Simulation summary

GGA-PBEsol run on GaAlN2 [P3m1], (11-20) surface, 6.3 Å film finished: conduction band minimum below the vacuum level = 3.72 eV
SevenNet-0 (machine-learned potential) run on orthorhombic PdSeS [Pca21, orthorhombic], neutral antisite sulfur on the selenium sublattice, 24-atom cell, from the pure elements (remark: doubtful: it includes the strain energy of another functional's geometry) finished: E_form = 0.02 eV